DFT results

chalcopyrite CuBS$_2$
functional: r2SCAN
optical dielectric constant calculated with r2SCAN: 7.77

lithium digermanate (Li$_2$Ge$_2$O$_5$) (space group Ccc2)
functional: r2SCAN
optical dielectric constant calculated with r2SCAN: 2.74

ordered BSe$_{0.2}$S$_{0.8}$ (space group R-3m)
functional: r2SCAN
optical dielectric constant calculated with r2SCAN: 5.74

LiBi$_2$SbO$_6$ (space group R3)
functional: r2SCAN
optical dielectric constant calculated with r2SCAN: 5.13

Sr$_2$GeP$_4$ (space group P-4c2)
functional: r2SCAN
optical dielectric constant calculated with r2SCAN: 11.41

lithium metaphosphate (LiPO$_3$) (space group I-42d)
functional: r2SCAN
optical dielectric constant calculated with r2SCAN: 2.38

K$_2$CuP (space group Cmcm)
functional: r2SCAN
optical dielectric constant calculated with r2SCAN: 5.79

AgCuSiS$_3$ (space group Cc)
functional: r2SCAN
optical dielectric constant calculated with r2SCAN: 7.00

K2AgAs (space group Cmcm)
functional: r2SCAN
optical dielectric constant calculated with r2SCAN: 6.27

BaHfN$_2$ (space group P4/nmm)
functional: r2SCAN
optical dielectric constant calculated with r2SCAN: 6.53

K4BeP2 (space group R-3m)
functional: r2SCAN
optical dielectric constant calculated with r2SCAN: 3.99

Li$_2$Cl$_3$ (space group C2/m)
functional: r2SCAN
optical dielectric constant calculated with r2SCAN: 2.99

AgAuBr4 (space group C2/c)
functional: r2SCAN
optical dielectric constant calculated with r2SCAN: 7.45

wurtz-stannite Cu$_2$CdSiS$_4$
functional: r2SCAN
optical dielectric constant calculated with r2SCAN: 6.76

magnesium selenide (MgSe) (space group P4$_3$32)
functional: r2SCAN
optical dielectric constant calculated with r2SCAN: 2.85
expt.: MgSe (rock-salt, Fm-3m): electronic permittivity 5.95

lutetium iodide (LuI$_3$) (space group R-3)
functional: r2SCAN
optical dielectric constant calculated with r2SCAN: 4.06